Computed values

When the initial uptake of SiH2I2 with no inhibitor on bare TiN(100) versus amorphous Si3N4 with 4.3 NH2 and 4.3 NH per nm² (precursor at 10 Pa) is calculated with transition-state theory on optB88-vdW//r2SCAN+rVV10 (no better than guessing on published processes) (remark: r2SCAN+rVV10 missed its lab check on sticking probabilities; first steps on ideal surfaces, not a film's selectivity; one patch of a glass that a learned potential made; the slab has a lower form; this approach missed its lab check on selectivity; uptake on TiN(100) may be too high), the log₁₀ of the uptake-rate ratio of TiN(100) to Si$_3$N$_4$ at 250 °C is 1.0 and the log₁₀ of the uptake-rate ratio of TiN(100) to Si$_3$N$_4$ at 400 °C is 2.1.